Calculations on lithium zinc phosphide (LiZnP) in F-43m with revPBE (remark: doubtful) yield a CBM effective mass of 0.13 m0.
With DFT-PBE, we obtain for a 2D sheet of ordered MoS0.5Se1.5 (biaxial in-plane strain ε = +1.5%) a CBM effective mass of 0.46 m0.
Calculations on lutetium tantalate (LuTaO4) in P2/c (-1.5% uniaxial deformation along [100]) with DFT-PBE (remark: doubtful) yield a CBM effective mass of 1.61 m0.
Calculations on NbO5Ta in Pm (+1% uniaxial deformation along [001]) with DFT (LDA) (remark: doubtful) yield a CBM effective mass of 0.67 m0.